Q: What does HSE give for wurtzite AlP (space group P63mc)?
A: The calculated minimum vertical gap between the valence and conduction bands is 3.21 eV, the volumetric mass density is 2.34 g/cm^3 and the formation energy with respect to competing phases is -563 meV per atom.
As measured, AlP (F-43m) has a smallest direct gap of 3.55 eV (300 K). As measured, AlP (zincblende, F-43m) has a density of 2.424 g/cm³ (calculated from unit cell).

Task: estimate the HSE result for K8Sr8BiV7O32 (space group P1).
Answer: calculated minimum vertical gap between the valence and conduction bands 3.80 eV